Computed values

FeNi2, (001) thin film, about 9 Å thick, with Co for the outermost Fe by r2SCAN => net magnetic moment μ 1.4 Bohr magnetons per atom